| compound | system | method | remark | Al 2p3/2 binding energy shift relative to Al bonded to 3 C in gas-phase trimethylaluminum [eV] |
|---|---|---|---|---|
| hydroxylated α-Al₂O₃(0001) surface with 15.3 bridging OH groups per nm² | Al atom (in C2H6AlO3; bonded to O and C, and to 3 O of the surface) of the adsorbed product of the step O-AlMe2* + O3 → O-AlMe(OOOMe)* (earlier: AlMe3 monomer binds at O-H and loses Me as CH4), at a coverage of 0.73/nm² | PBEsol ΔSCF on r2SCAN+rVV10 geometries | not checked against measurements; the product may have lower forms | -2.05 |